First-principles data

[r²SCAN+rVV10] monoclinic PdSe₆Cl₂ (#14): nearest neighbours (Pd–Cl) = 2.31 Å, nearest neighbours (Se–Se) = 2.33 Å
[r²SCAN] HfRhPtGa (I-4m2): volume = 15.7 Å³ per atom
[r²SCAN] monoclinic Gd(HF)(BF₄)₂F (#11): quadrupole coupling size (H) = 0.218 MHz, highest NQR line (H) = 0.165 MHz
[r²SCAN] Y12Co6Pb (Im-3): states at Fermi level with spin-orbit coupling = 0.51 per eV per atom
[r²SCAN] cubic TiMnRuIr (#216): absorption of a small sphere in water (400 to 700 nm) = 7.7 μm²/μm³, absorption of a small sphere in water (700 to 1350 nm) = 3.2 μm²/μm³
[r²SCAN] monoclinic Nb₃NiSi₃ (#12): nearest neighbours (Ni–Si) = 2.20 Å, nearest neighbours (Si–Si) = 2.37 Å, nearest neighbours (Nb–Si) = 2.60 Å
[r²SCAN] trigonal RhPt₂ (#164): mean Bader basin volume (Rh) = 13.7 Å³, mean Bader basin volume (Pt) = 15.5 Å³
[r²SCAN] tetragonal Sc₂NiRh (#123): resistivity times mean free path along worst axis = 12.8 ×10⁻¹⁶ Ω m²